Crystal, Space group, Theory, Result
YCu2Al3, P6/mmm, r2SCAN-L, theoretical band gap 0.00 eV
Mo₅TiSb₂, "P4̄m2, #115", MACE-MPA-0 (machine-learned potential), volume 16.6 Å³/atom